Calculations on neutral B in an interstitial position (B_i) in orthorhombic intermetallic Ti5Mo3 (Pmm2, no. 25) (32-atom cell) with DFT-HSE06 yield a mean density of states in a window of roughly ±0.4 eV centred on EF of 0.903 states/eV per atom.

Calculations on orthorhombic rhodium nickel silicide RhNi3Si2 (Pmc2_1, no. 26) with DFT-PBEsol yield a mean density of states in a window of roughly ±0.4 eV centred on EF of 0.321 states/eV per atom, a GH of 76.97 GPa, a modulus of elasticity (Hill average) of 207.6 GPa, a Poisson's ratio (Voigt–Reuss–Hill average) of 0.349, a vL (polycrystal) of 6.377 km s⁻¹ and a transverse acoustic velocity vT in polycrystalline form of 3.074 km s⁻¹.

Calculations on a neutral Nb monovacancy (V_Nb) in tetragonal intermetallic TiNbRu2 (P4/mmm, no. 123) (32-atom cell) with DFT-PBEsol yield a mean density of states in a window of roughly ±0.4 eV centred on EF of 0.577 states/eV per atom.

Calculations on a Mn-for-Fe substitution (Mn_Fe) (site 2 of 2) in rhombohedral iron thallium tin oxide Fe2TlSnO6 (R3, no. 146) (1 in 8) with DFT-PBEsol yield a mean density of states in a window of roughly ±0.4 eV centred on EF of 0.474 states/eV per atom, a spin polarisation in the vicinity of the Fermi level of 5.22 %, a total magnetic moment per cell of 1.227 μB and a largest atomic spin magnetic moment of 3.693 μB.

With DFT-PBEsol, we obtain for Pb substituting for Ta in TaW (P4/nmm) (1 in 16) a mean density of states in a window of roughly ±0.4 eV centred on EF of 0.678 states/eV per atom.

Calculations on monoclinic Pt3SSe3Te2 (Cm, no. 8) with HSE06+D3(BJ) yield a mean density of states in a window of roughly ±0.4 eV centred on EF of 0.137 states/eV per atom.

Calculations on Ir6Zn5Ge (Cmmm) with DFT-HSE06 yield a mean density of states in a window of roughly ±0.4 eV centred on EF of 0.250 states/eV per atom.

With PBEsol+D3(BJ), we obtain for S substituting for N (site 4 of 4) in In5N4P (Cm) (1 in 12) a mean density of states in a window of roughly ±0.4 eV centred on EF of 0.105 states/eV per atom.

With HSE12, we obtain for Co substituting for Ni in ScNi2Al (Fm-3m) (1 in 16) a mean density of states in a window of roughly ±0.4 eV centred on EF of 0.431 states/eV per atom.

With HISS, we obtain for Co2Ni8Zn (C2/m) (remark: doubtful: the cells may be in different spin or electronic states, so their differences needn't come from the stated change) a mean density of states in a window of roughly ±0.4 eV centred on EF of 0.295 states/eV per atom, a spin polarisation in the vicinity of the Fermi level of -30.71 % and a largest atomic spin magnetic moment of 2.213 μB.

Calculations on rhombohedral intermetallic Zr2V3Al (R-3m, no. 166) with DFT-PBEsol yield a mean density of states in a window of roughly ±0.4 eV centred on EF of 1.502 states/eV per atom.

With r2SCAN+SOC, we obtain for tetragonal intermetallic V5RhPt4 (P4/mmm, no. 123) a mean density of states in a window of roughly ±0.4 eV centred on EF of 0.797 states/eV per atom.

With DFT-PBEsol, we obtain for a Pb-for-Ti substitution (Pb_Ti) (site 1 of 3) in rhombohedral hafnium titanium chromium nitride HfTi3Cr3N7 (R3m, no. 160) (16.7% Pb) a mean density of states in a window of roughly ±0.4 eV centred on EF of 0.408 states/eV per atom, a spin polarisation in the vicinity of the Fermi level of 5.86 %, a total magnetic moment per cell of 12.05 μB and a largest atomic spin magnetic moment of 2.147 μB.

Calculations on orthorhombic CuAuAgIn2Sn (Pmm2, no. 25) with DFT-PBEsol yield a mean density of states in a window of roughly ±0.4 eV centred on EF of 0.347 states/eV per atom and an energy relative to the composition-weighted average of Au2AgIn2Sn and Cu2AgIn2Sn in their P-4m2 forms of 4.422 meV atom⁻¹.

Calculations on a Sb-for-Si substitution (Sb_Si) (site 3 of 3) in trigonal Nb2Si3C5 (P3m1, no. 156) (16.7% Sb) with r2SCAN+D3(BJ)-ATM+SOC yield a mean density of states in a window of roughly ±0.4 eV centred on EF of 0.267 states/eV per atom.

Calculations on rhombohedral intermetallic BaMg2Ag2Ga2 (R-3m, no. 166) with DFT-PBEsol yield a mean density of states in a window of roughly ±0.4 eV centred on EF of 0.534 states/eV per atom.